Calculated properties

[a test of r2SCAN's magnetic order (no splitting calculated)] samarium manganese chromium oxide (Sm2MnCrO6) in P2_1/c: average altermagnetic spin splitting (HSE06) = 0.000 eV